Calculated properties

| Compound | Symmetry | Method | Result |
|---|---|---|---|
| hexagonal AlGaTa$_4$B$_2$ | P$\bar{6}$m2, #187 | DFT-r2SCAN | ε$_2$^inter(3 eV) 14; ε$_2$^inter(5 eV) 11 |
| tetragonal BiSr$_3$Se$_4$ | I4/mmm, #139 | r2SCAN+rVV10 | electronic DOS at the Fermi energy 0.11 per eV per atom |
| monoclinic IrCaF$_6$ | C2/m, #12 | DFT-r2SCAN | mean Bader atomic volume of calcium 12.1 Å3; mean Bader atomic volume of iridium 12.3 Å3; mean Bader atomic volume of fluorine 16.3 Å3 |
| tetragonal Cr$_2$Sr$_2$CsF$_{11}$ | I4/mmm, #139 | r2SCAN+U | formation energy from the elements -3.53 eV/atom |
| CaMgAu2Al2 | P-3m1 | DFT-r2SCAN | formation energy from the elements -0.62 eV/atom |
| tetragonal Ga$_3$AgSr | I$\bar{4}$m2, #119 | DFT-r2SCAN | formation energy from the elements -0.43 eV/atom |
| tetragonal Sr$_2$TeF$_2$ | I4/mmm, #139 | DFT-HSE06 | calculated minimum direct energy gap 3.47 eV; calculated energy gap including spin-orbit interaction 3.09 eV; calculated spin-orbit-corrected direct band-gap energy 3.20 eV |
| triclinic Pu$_2$Fr$_3$Cl$_8$ | P$\bar{1}$, #2 | r2SCAN+U | unsigned on-site spin magnetic moment (Pu, w/ SOC) 4.94 μB; net spin moment with SOC 10.73 μB per formula unit |
| Cs2NbSeBr5 | I4mm | r2SCAN+rVV10 | Nb–Se nearest-neighbor distance 2.32 Å; Nb–Br nearest-neighbor distance 2.58 Å; Cs–Se nearest-neighbor distance 3.75 Å |
| trigonal Cr$_2$GaCsO$_8$ | P$\bar{3}$m1, #164 | DFT-r2SCAN | Cr 3d electron count per atom (filled states) 3.9; band center ε_3d − E$_{VBM}$ of occupied Cr states -3.72 eV; O 2p electron count per atom (filled states) 4.7; band center ε_2p − E$_{VBM}$ of occupied O states -2.22 eV |
| tetragonal La$_4$SiAs$_2$ | I$\bar{4}$2d, #122 | r2SCAN+rVV10 | colour parameter L* 64; colour parameter a* 3; b* coordinate in CIELAB colour space -8; C* value in CIELAB color space 8 |
| tetragonal Sn$_3$Pd$_{12}$Y | P4/mmm, #123 | DFT-r2SCAN | mean Bader atomic volume of yttrium 13.1 Å3; mean Bader atomic volume of palladium 16.8 Å3; mean Bader atomic volume of tin 15.6 Å3 |
| Sr2RhPt3Zn4 | P-4m2 | DFT-r2SCAN | average Bader charge of Sr 1.43 e; average Bader charge of Rh -0.60 e; average Bader charge of Pt -1.19 e; average Bader charge of Zn 0.33 e |
| rhombohedral IrFe | R$\bar{3}$m, #166 | r2SCAN + SOC | MAE density 14.3 MJ/m³; E$_{MCA}$ 2.4 meV per magnetic atom |
| monoclinic SnK$_2$I$_2$Br$_2$ | C2/m, #12 | r2SCAN+rVV10 | formation energy from the elements -1.31 eV/atom |
| orthorhombic SnGa$_3$Ba$_4$ | Pmm2, #25 | DFT-r2SCAN | net magnetization 0.19 Bohr magnetons per atom |